First-principles data

We ran r2SCAN on neutral v(Al) (site 1 of 2) in WAlN2 (space group P3m1, no. 156) (32-atom supercell, referenced to the pure elements) and found that its energy of formation is 5.4 eV.

When Ba4CaF10 (space group I4/m, no. 87) is calculated with HISS+SOC, the average electron effective mass is 0.53 m_e.